DFT (PBEsol) run on RhPt2Ni2Al5, (110) film, about 8 Å thick (on the ordered crystal's own axes) finished: E_vac − EF = 4.8 eV
DFT (PBEsol) run on TaPt4 (I4/m), (100) surface, 12.5 Å film finished: E_vac − EF = 5.2 eV
DFT (r2SCAN) run on SrAuBi2 (P4/nmm), (100) surface, 9.5 Å film finished: E_vac − EF = 3.6 eV
hybrid DFT (HSE06) run on Sc₂RuCo(110) slab (Fm3̄m, No. 225), 4.4-Å-thick slab finished: E_vac − EF = 3.4 eV
hybrid DFT (HSE06) run on Nb₅V(110) slab (C2/m, No. 12), 9.2-Å-thick slab finished: E_vac − EF = 3.5 eV
EV93 run on CaHf₂Ir₂(100) slab (I4/mmm, No. 139), 4.4-Å-thick slab finished: E_vac − EF = 2.8 eV
hybrid DFT (HSE06) run on Mg₅Zn(101̄0) slab (R32, No. 155), 4.6-Å-thick slab finished: E_vac − EF = 3.5 eV
hybrid DFT (HSE06) run on TiRu₅Al₄(110) slab (P4/mmm, No. 123), 4.2-Å-thick slab finished: E_vac − EF = 4.6 eV
HISS run on TaMo6 (I4/mmm), (100) surface, 6.3 Å film (remark: doubtful: the cells may differ in a second way, such as a distortion that only some of them made, so their differences needn't come from the stated change) finished: E_vac − EF = 3.8 eV
optB86b-vdW run on CaNiAgGe(101) slab (P4/nmm, No. 129), 11.0-Å-thick slab finished: E_vac − EF = 3.6 eV
DFT (LDA) run on Ti₂Rh₃, (001)-cut slab, t ≈ 8 Å, outermost Rh atoms replaced with Co (remark: doubtful) finished: E_vac − EF = 4.7 eV
DFT (PBEsol) run on antifluorite Mg₂C(110) slab, 3.8-Å-thick slab (remark: doubtful) finished: E_vac − EF = 3.6 eV
DFT (PBEsol) run on Pt₂Ni₃Al₅(110) slab (P4/mmm, No. 123), 6.3-Å-thick slab finished: E_vac − EF = 4.8 eV
r²SCAN+SOC run on WTiSiGe₃(100) slab (C2, No. 5), 4.2-Å-thick slab finished: E_vac − EF = 4.7 eV
r²SCAN+SOC run on La₃Y₂(0001) slab (R3̄m, No. 166), 14.6-Å-thick slab finished: E_vac − EF = 3.1 eV
DFT (r2SCAN) run on Rh₂In₃, (0001)-cut slab, t ≈ 11 Å, outermost In atoms replaced with Cd finished: E_vac − EF = 3.9 eV